First-principles data

- BaLa4Al5 (space group P4/mmm): DFT (r2SCAN) Ba 5d partial density of states at the Fermi level per eV per Ba atom 0.66, La 5d partial density of states at the Fermi level per eV per La atom 0.40, La 4f partial density of states at the Fermi level per eV per La atom 0.057, Al 3p partial density of states at the Fermi level per eV per Al atom 0.26
- BaRhGe2 (space group Cmcm): DFT (r2SCAN) Ba 5d partial density of states at the Fermi level per eV per Ba atom 0.42, Rh 4d partial density of states at the Fermi level per eV per Rh atom 0.51, Ge 4s partial density of states at the Fermi level per eV per Ge atom 0.039, Ge 4p partial density of states at the Fermi level per eV per Ge atom 0.45
- CaCo2GeC (space group Cmcm): DFT (r2SCAN) Ca 3d partial density of states at the Fermi level per eV per Ca atom 0.22, Co 3d partial density of states at the Fermi level per eV per Co atom 0.69, Ge 4s partial density of states at the Fermi level per eV per Ge atom 0.027, Ge 4p partial density of states at the Fermi level per eV per Ge atom 0.22, C 2p partial density of states at the Fermi level per eV per C atom 0.26
- Hf2MnPd (space group Fm-3m): DFT (r2SCAN) Hf 5d partial density of states at the Fermi level per eV per Hf atom 0.77, Mn 3d partial density of states at the Fermi level per eV per Mn atom 0.98, Pd 4d partial density of states at the Fermi level per eV per Pd atom 0.59